DFT results

rhombohedral MgHfH4 in R-3m, no. 166 was studied in DFT (r2SCAN), where its magnetic moment equals 0.00 μ_B/atom.
Within DFT (r2SCAN), Tm19S24 in C2/m is found to have a volumetric mass density of 6.91 g/cm^3, a formation energy ΔEcp relative to the most competing phases of 23 meV per atom and a DOS at EF of 0.18 per eV per atom.